Simulation summary

An interstitial Ru atom in 4H-silicon carbide (4H, charge state -1, S = 1/2, approximately C1 symmetry) was studied in r2SCAN on HSE06 geometries, where its total net spin on carbon atoms equals 0.50 electrons, its total net spin on ruthenium atoms equals 0.32 electrons and its total net spin on silicon atoms equals 0.18 electrons.